With r²SCAN with spin-orbit coupling, we obtain for ordered BeSe0.5S0.5 (P-4m2) an E_inv (r2SCAN, negative for inverted bands) of 3.19 eV.

Calculations on KCuHfS3 (potassium copper hafnium sulfide) (Cmcm) with r²SCAN with spin-orbit coupling yield an E_inv (r2SCAN, negative for inverted bands) of 1.00 eV.

Calculations on cubic AuBiCa with r²SCAN with spin-orbit coupling yield an E_inv (r2SCAN, negative for inverted bands) of -2.38 eV.